Computed values

trigonal Ga2AlSb3 [No. 156], (11-20) surface, 8.8 Å slab by HSE06@PBE → calculated band gap 1.25 eV
BeZnO2 [P3m1] by HSEsol → calculated widest gap near the Fermi level 3.809 eV, calculated gap between filled and empty levels 3.809 eV
Al2GaBNP3 [Amm2], neutral Ga vacancy, 32-atom cell, from the pure elements by MACE-MPA-0 (machine-learned potential) → formation energy 2.03 eV
Si, neutral vacancy, 32 atoms/cell by GGA-PBEsol (remark: doubtful: the moment doesn't fit the electron count, so bands are partly filled on this k-mesh) → net spin moment of the cell 0.665 μB, largest spin moment on one atom 0.038 μB